Computed values

gaseous Co(vtms)(CO)2(NO), name: dicarbonyl(nitrosyl)(vinyltrimethylsilane)cobalt | B2GP-PLYP-D3(BJ)//ωB97X-D3(BJ) (remark: not checked against measurements) | AIE 7.02 eV | adiabatic electron affinity E_ea 0.97 eV | E(neutral) − E(anion) at the anion's equilibrium geometry 1.80 eV
ordered Ga0.125Al0.875N (space group Cm, No. 8), K_Al defect, ordered alloy, Wyckoff position 2a, coordinated by 4 N at an average distance of 1.90 Å, chemical potentials referenced to the elemental phases | hybrid DFT (HSE06) (remark: a lower state may be missing; not checked against measurements) | ΔH_f (E_F = E_VBM + E_g/2) 8.32 eV | most stable charge state with the Fermi level at midgap -2 e | E_form at the VBM (q = 0) 9.80 eV | E_form at the VBM (q = -1) 11.37 eV | E_form at the VBM (q = -2) 13.55 eV